Simulation summary

Crystal	Symmetry	System	Theory	Result
(100) Pb4AsI5 surface	C2/m, monoclinic	t_film = 9.6 Å	LAK	computed lowest direct band-gap energy E_dir 1.444 eV
MgLa12In3	P4/mmm, tetragonal	-	r²SCAN+SOC	formation energy -0.30 eV/atom
ScNiSn	F-43m, cubic	Pt-on-Ni substitution (PtNi), 1 in every 8 substituted	PBEsol	N(E) within ~0.4 eV of EF 0.908 states/eV per atom
ZrCoCu2	I4/mmm, tetragonal	neutral B interstitial defect (B(i)), simulation box of 36 atoms	BEEF-vdW	N(E) within ~0.4 eV of EF 0.440 states/eV per atom